Simulation summary

Crystal & Space group & System & Method & Remark & Result & lab value \\
\hline
ZrMo2VS8 & Imm2 & tungsten atom occupying a molybdenum lattice site (W_{Mo}), substitution level 1/4 & rVV10 & - & density of states within about 0.4 eV of the Fermi level 0.255 states/eV per atom; spin polarisation near the Fermi level 44.90 %; net spin moment of the cell 2.285 μB; largest spin moment on one atom 0.880 μB & - \\
Ba3LaO4 & I4/mmm & - & r²SCAN+D4 & - & density of states within about 0.2 eV of the Fermi level 0.232 states/eV per atom & - \\
PVS4 & C2/m & two-dimensional crystal, 1-layer-thick film & HSE06+D3(BJ) & - & net moment 0.33 μB/atom & - \\
Ba3Au2Zn2As4 & P-3m1 & cadmium atom occupying a gold lattice site (Cd_{Au}), substitution level 1/6 & SOGGA & doubtful: it includes the strain energy of another functional's geometry & substitution energy 0.96 eV & - \\
HfVO4 & C2/m & - & hybrid DFT (HSE06) & doubtful & calculated widest gap near the Fermi level 3.075 eV & - \\
Sc2Cr2CSi2 & C2/m & (100) surface, 8.5 Å film & DFT (PBEsol) & - & work function 3.66 eV & - \\
BaAu2SiSe4 & I222 & neutral Ba vacancy, 32-atom cell, from the pure elements & DFT (r2SCAN) & - & defect formation energy 6.39 eV & - \\
TiTaMo2 & P4mm & - & DFT (LDA) & - & density of states within about 0.2 eV of the Fermi level 1.048 states/eV per atom; mean Fermi velocity 4.407 10⁵ m/s & - \\
Sn5Ge2Si5 & P3m1 & neutral germanium-on-tin antisite (Ge_{Sn}) (site 4 of 5), 36-atom cell, chemical potentials of the pure elements & DFT (LDA) & doubtful: it includes the strain energy of another functional's geometry & defect formation energy -0.04 eV & - \\
ScSbSe2Te & - & neutral vacancy on the tellurium sublattice (V_{Te}) (next to 3 Sb) in a sheet, calculated in a cell of 30 atoms & hybrid DFT (HSE06) & - & calculated widest gap near the Fermi level 0.668 eV; calculated gap between filled and empty levels 0.668 eV & - \\
Pd5Au2Cu & I4/mmm & - & HISS & - & density of states within about 0.4 eV of the Fermi level 0.487 states/eV per atom & - \\
CaGe2O5 & Pbam & B substituting for Ge (5-fold site), 1 in 8 & DFT (r2SCAN) & - & net spin moment of the cell 1 μB; largest spin moment on one atom 0.449 μB & - \\
FeTaTe3 & P21/m & two-dimensional crystal, 2L & r²SCAN+D3(BJ) & - & net moment 0.42 μB/atom & - \\
CaPd12 & P6/mmm & nickel atom occupying a palladium lattice site (Ni_{Pd}) (10-fold site), substitution level 1/36 & hybrid DFT (HSE06) & doubtful & net spin moment of the cell 11.72 μB & - \\
YSc2Hf3C3N3 & Cm & - & PET-OMAD-S (machine-learned potential) & - & energy of formation -1.41 eV/atom & - \\
Ag7In6 & R-3m & (10-11) face, slab thickness = 9.6 Å & r²SCAN+D4 & - & calculated band gap 0.00 eV & - \\
Ta2Nb2Cr3 & P3m1 & - & SCAN & - & calculated band gap 0.00 eV & - \\
NbSe2Br2 & C2/m & tellurium atom occupying a selenium lattice site (Te_{Se}) (site 1 of 2), substitution level 1/20 & HSE06+D3(BJ) & - & calculated widest gap near the Fermi level 1.665 eV; calculated gap between filled and empty levels 1.665 eV & - \\
LaTi2AlO6 & Pmc21 & neutral vacancy on the aluminum sublattice (V_{Al}), 40-atom cell, chemical potentials of the pure elements & MACE-MPA-0 (machine-learned potential) & - & defect formation energy -1.15 eV & - \\
Hf2Ni4ZnAl & P-3m1 & (10-10) face, slab thickness = 10.5 Å & DFT (r2SCAN) & - & density of states within about 0.2 eV of the Fermi level 0.539 states/eV per atom & - \\
LaAu2 & - & (110)-oriented slab, roughly 8 Å in thickness, outermost Au sites occupied by Cu & BEEF-vdW & - & work function 3.48 eV & - \\
CsKPdH2 & I4mm & (110) face, slab thickness = 6.0 Å & HSEsol & - & calculated smallest direct gap 2.104 eV & - \\
AuAg & P-3m1 & neutral Ag vacancy, 36-atom cell & SOGGA & doubtful & density of states within about 0.4 eV of the Fermi level 0.342 states/eV per atom & - \\
Ba2Pd4AuGe3 & P-4m2 & neutral Ge vacancy (4-fold site), 30-atom cell, from the pure elements & DFT (PBEsol) & - & defect formation energy 0.91 eV & - \\
ZnSnO3 & R32 & neutral interstitial tin (Sn_{i}), calculated in a cell of 40 atoms & DFT (r2SCAN) & - & largest shift of a host atom 3.091 Å & - \\
Pd6Ge2S & P-62m & (10-10) face, slab thickness = 6.0 Å & DFT (r2SCAN) & - & surface energy 1.43 J/m2 & - \\
CuGaOS & P21/c & (001) face, slab thickness = 14.7 Å & DFT (r2SCAN) & - & calculated band gap 1.02 eV & - \\
V3Cr2Al2 & R-3m & (11-20) face, slab thickness = 10.5 Å & DFT (r2SCAN) & doubtful & mean distance to the nearest neighbour 2.518 Å; distance between the film's outermost nuclei 8.547 Å; shortest distance between two atoms 2.440 Å & - \\
HfZrTi2N4 & P4mm & (110) surface, 8.8 Å film & hybrid DFT (HSE06) & doubtful: it includes the strain energy of another functional's geometry & surface energy 1.38 J/m2 & - \\
YScN2 & Pmm2 & neutral scandium-on-yttrium antisite (Sc_{Y}) (site 3 of 4), 32-atom cell, chemical potentials of the pure elements & DFT (PBEsol) & - & defect formation energy -0.37 eV & - \\
TiSiO4 & F-43m & neutral titanium-on-silicon antisite (Ti_{Si}), 24-atom cell, chemical potentials of the pure elements & DFT (PBEsol) & - & defect formation energy -0.16 eV & - \\
orthorhombic LaGaO3 & Pnma & indium atom occupying a gallium lattice site (In_{Ga}), substitution level 1/8 & DD-r²SCANH & - & calculated widest gap near the Fermi level 6.203 eV; calculated gap between filled and empty levels 6.203 eV & undoped LaGaO3 (orthorhombic perovskite, Pnma): band gap 4.4 eV \\